Computed values

crystal & system & method & remark & core-level Hf 4f7/2 binding energy (from the vacuum level of the adsorbate-free surface, calibrated to one measured line) [eV] \\
\hline
HfO$_2$(001) (monoclinic, aminated, 3.8 bridging NH$_2$ + 3.8 bridging OH per nm²) & surface Hf atom (bonded to 5 O and N, and to F of the adsorbate; 1.1 Å below the adsorbate-free surface's top heavy atom; Hf-O 2.02 to 2.31 Å, Hf-N 2.23 Å, Hf-adsorbate F 2.01 Å) beside reacted ClF3 (split into ClF (with no bond to the surface) and 2 × F (on Hf)), coverage = 0.95/nm2 & r2SCAN ΔSCF on r2SCAN+rVV10 geometries & its lab check passed, but had no case like this; the surface is metastable, as it has a lower form; its calibration, in a metal, may not carry over; other products may be lower; less sure for a transition metal in a compound & 20.68 \\